- K5AuCl4 in C2/m, (100) surface, 12.9 Å film: LDA electron affinity (EA) 1.3 eV